| Compound | Theory | Remark | Activation energy from the adsorbed reactant [eV] |
|---|---|---|---|
| reaction Zr(C2H5)CpCl2* → Zr(C2H4)CpCl2* + H* on Al-terminated D023-ZrAl3(110) | optB88-vdW//rev-vdW-DF2 | the same calculation in rev-vdW-DF2 missed its lab check; a bond is so stretched that an adsorbate may be little more than its pieces; the barrier may be too low, as DFT didn't follow the whole path; the barrier may be far too high, as the path may not begin at the reactant's lowest pose | 0.92 |